DFT results

According to PBE+D3(BJ), Mo3WS8 in Imm2 (+0.5% uniaxial strain along [100]) has a directional harmonic mean hole mass ⟨1/mh*⟩⁻¹ of 0.688 m_0, an E_strained − E_unstrained of 0.261 meV per atom and a uniaxial stress (+ tensile, − compressive) of 1.096 GPa.
According to PBEsol, Cs2SeBr6 in No. 225 has a formation energy per atom of -1.14 eV per atom.
According to r2SCAN, Sn2SiGeO8 in Pmmn has a V/N of 10.3 Å³ per atom.
According to MS2, In2Ga5As7 in Cm (Cm order with 38% unlike pairs) (remark: doubtful: it includes the strain energy of another functional's geometry) has a ΔE relative to the Cm ordered structure (48% unlike pairs) of 2.674 meV per atom.